{"compound": "Mn2InTaO6", "space_group": "No. 146", "system": "N atom occupying an O lattice site (NO) (site 1 of 2), on 1 of 24 sublattice sites", "method": "r²SCAN+rVV10", "remark": "doubtful: it includes the strain energy of another functional's geometry", "energy of substitution [eV]": 3.43}
{"compound": "AgAlS2", "space_group": "P3m1", "system": "As substituting for Ag, 1 in 9", "method": "GGA-PBEsol", "energy of substitution [eV]": 1.45}
{"compound": "FeSi-type RuGe", "system": "Cu atom occupying a Ru lattice site (CuRu), on 1 of 16 sublattice sites", "method": "r²SCAN", "energy of substitution [eV]": 0.78}
{"compound": "TaNb2VN4", "space_group": "No. 25", "system": "Pb atom occupying a Ta lattice site (Pb_Ta), on 1 of 4 sublattice sites", "method": "PET-MAD-S 1.6 (machine-learned potential)", "energy of substitution [eV]": 7.48}
{"compound": "VMoPtNi", "space_group": "Pmmm", "system": "Fe substituting for V, 1 in 8", "method": "r²SCAN", "energy of substitution [eV]": 0.86}
{"compound": "trirutile-type MgTa2O6", "system": "Sb atom occupying a Ta lattice site (SbTa), on 1 of 8 sublattice sites", "method": "HSE", "energy of substitution [eV]": 5.45}
{"compound": "MgCd5Te6", "space_group": "No. 3", "system": "In atom occupying a Cd lattice site (InCd) (site 3 of 3), on 1 of 10 sublattice sites", "method": "HSE", "remark": "doubtful: it includes the strain energy of another functional's geometry", "energy of substitution [eV]": 1.16}
{"compound": "Sn2Si9C", "space_group": "P3m1", "system": "Co substituting for Si (site 6 of 9), 1 in 27", "method": "LDA", "remark": "doubtful: it includes the strain energy of another functional's geometry", "energy of substitution [eV]": 1.48}
{"compound": "CoPt3", "space_group": "Pm-3m", "system": "Rh substituting for Co, 1 in 8", "method": "HSE", "remark": "doubtful: it includes the strain energy of another functional's geometry", "energy of substitution [eV]": 1.24}
{"compound": "Pb5CdSe3Te3", "space_group": "P3m1", "system": "Sb substituting for Te (site 3 of 3), 1 in 12", "method": "optB88-vdW", "remark": "doubtful: it includes the strain energy of another functional's geometry", "energy of substitution [eV]": 1.44}
{"compound": "MgGeAs2", "space_group": "I-42d", "system": "Ta substituting for Ge, 1 in 8", "method": "r²SCAN", "energy of substitution [eV]": 0.68}
{"compound": "rock salt ZnO", "space_group": "No. 225", "system": "Ca atom occupying a Zn lattice site (CaZn), on 1 of 27 sublattice sites", "method": "LDA", "remark": "doubtful: it includes the strain energy of another functional's geometry", "energy of substitution [eV]": -3.24}
{"compound": "FeAuZn", "space_group": "No. 129", "system": "Mo atom occupying a Fe lattice site (MoFe), on 1 of 8 sublattice sites", "method": "GGA-PBEsol", "energy of substitution [eV]": 0.17}
{"compound": "PdTe2", "space_group": "No. 62", "system": "Br atom occupying a Te lattice site (BrTe) (site 2 of 2), on 1 of 16 sublattice sites", "method": "HSE", "remark": "doubtful: it includes the strain energy of another functional's geometry", "energy of substitution [eV]": 0.45}
{"compound": "Sc3Pt7Si4", "space_group": "P-1", "system": "Nb substituting for Sc (16-fold site), 1 in 6", "method": "HSE", "energy of substitution [eV]": 2.14}
{"compound": "Zn7S5Te2", "space_group": "No. 1", "system": "P atom occupying a S lattice site (PS) (site 3 of 5), on 1 of 10 sublattice sites", "method": "LDA", "remark": "doubtful: it includes the strain energy of another functional's geometry", "energy of substitution [eV]": 2.03}
{"compound": "In3Al3As4Sb2", "space_group": "No. 8", "system": "Pb atom occupying an In lattice site (PbIn) (next to 2 As and 2 Sb), on 1 of 9 sublattice sites", "method": "vdW-DF3-opt1", "remark": "doubtful: it includes the strain energy of another functional's geometry", "energy of substitution [eV]": 0.99}
{"compound": "AgAlTe2", "space_group": "No. 122", "system": "Hg atom occupying an Al lattice site (HgAl), on 1 of 8 sublattice sites", "method": "mBEEF", "remark": "doubtful: it includes the strain energy of another functional's geometry", "energy of substitution [eV]": 1.55}
{"compound": "ZrNbSnS6", "space_group": "No. 156", "system": "Se atom occupying a S lattice site (SeS) (site 5 of 6), on 1 of 24 sublattice sites", "method": "rev-vdW-DF2", "energy of substitution [eV]": 0.40}
{"compound": "Zn2AlTe4", "space_group": "P-42m", "system": "Mn substituting for Zn, 1 in 8", "method": "r²SCAN", "energy of substitution [eV]": -0.24}
{"compound": "ScTe", "space_group": "P63/mmc", "system": "Se substituting for Te (site 2 of 2), 1 in 16", "method": "r²SCAN", "energy of substitution [eV]": -0.68}
{"compound": "WMoS2Te2", "space_group": "R3m", "system": "Cr substituting for Mo, 1 in 4", "method": "r²SCAN+rVV10", "energy of substitution [eV]": 0.86}
{"compound": "HfGe2", "space_group": "C2/c", "system": "Sb substituting for Ge (8-fold site), 1 in 20", "method": "r²SCAN+D3(BJ)-ATM", "remark": "doubtful: it includes the strain energy of another functional's geometry", "energy of substitution [eV]": 0.76}
{"compound": "Ti4NbNi3Ge4", "space_group": "No. 6", "system": "Au atom occupying a Ni lattice site (AuNi) (3-fold site), on 1 of 6 sublattice sites", "method": "vdW-DF-cx", "remark": "doubtful: it includes the strain energy of another functional's geometry", "energy of substitution [eV]": 0.53}